Computed values

Rh(cyclo[C(CHCH3)CHCHCHCH])(chd)* on Rh(100), chd: 1,3-cyclohexadiene; rev-vdW-DF2 (remark: a bond is so stretched that an adsorbate may be little more than its pieces; an adsorbate's ring lies on the surface, and has nearly left its metal); net Bader charge on the adsorbate -0.31 e; work function change on adsorption (one adsorbate per 1.82 nm²) -1.09 eV; highest harmonic wavenumber of the adsorbate 3098 cm-1